{"formula": "SnScMg₂", "sg": "P4/mmm", "case": "+2.4% biaxial strain in the (001) plane", "xc": "CHGNet 0.3.0 (machine-learned potential)", "remark": "without LO-TO splitting", "top optical phonon [cm-1]": 146}
{"formula": "AuAg₂", "sg": "I4/mmm", "xc": "DFT (LDA)", "volume [Å³/atom]": 16.3}